Computed values

SrAg2 (space group Imma) was studied in DFT (r2SCAN) (remark: metallic, and in good metals electrons carry most of the heat), where its electronic thermal conductivity by Wiedemann Franz at 300 K equals 72 W/(m K), its bulk over shear modulus equals 2.48, its longitudinal sound speed equals 3.30 km/s, its transverse sound speed equals 1.69 km/s, its mean sound speed equals 1.89 km/s, its Debye temperature equals 191 K and its minimum lattice thermal conductivity equals 0.43 W/(m K).
Within DFT (r2SCAN), Nb3Rh4In (space group Pmma) is found to have an interband ε2 (3 eV) of 22 and an interband ε2 (5 eV) of 12.
FrK5F6 (space group C2/m) was studied in r2SCAN shifted to the HSE06 gap, where its refractive index at long wavelengths equals 1.44, its electronic permittivity equals 2.08, its refractive index at 589 nm equals 1.45, its birefringence at long wavelengths equals 0.001, its birefringence at 589 nm equals 0.001 and its Abbe number equals 86.
Within hybrid DFT (HSE06), Cs3TbTm2Se6 (space group C2/m) (remark: 4f levels left out) is found to have a theoretical least direct gap of 3.06 eV.